Within TASK, OS2Y2 [P4/nmm] is found to have a mean electron effective mass of 0.41 m_e.